Simulation summary

## HfO2PbS (P4/mmm), at 12 GPa
DFT (PBEsol) results
lowest optical phonon at the zone centre (negative if imaginary): -113.2 cm⁻¹

## AsIn3NP (P3m1)
DFT-LDA results
lowest optical phonon at the zone centre (negative if imaginary): 38.08 cm⁻¹